Simulation summary

compound, space group, system, functional, remark, result
Rb2NiBr4Cl2, I4/mmm, "Pt substituting for Ni, 1 in 4", HSE06, -, calculated largest energy gap near the Fermi level 0.897 eV; calculated energy gap between occupied and unoccupied states 0.897 eV
Ga5AlSb6 (gallium aluminum antimonide), Pmm2, "neutral H at an interstitial site, calculated in a cell of 24 atoms", r²SCAN+D4, doubtful, calculated largest energy gap near the Fermi level 0.323 eV
SnGeBi2Se5, Cm, -, HSE06, -, calculated largest energy gap near the Fermi level 0.751 eV; calculated energy gap between occupied and unoccupied states 0.751 eV
Mg2LaNbN4, Pmn21, "Pr substituting for La, 1 in 4", TM, -, calculated largest energy gap near the Fermi level 1.275 eV; calculated energy gap between occupied and unoccupied states 0.500 eV